Simulation summary

r²SCAN+U+rVV10 predicts that Co2ClF3 (R-3m, #166) has a formation energy from the elements of -1.78 eV/atom.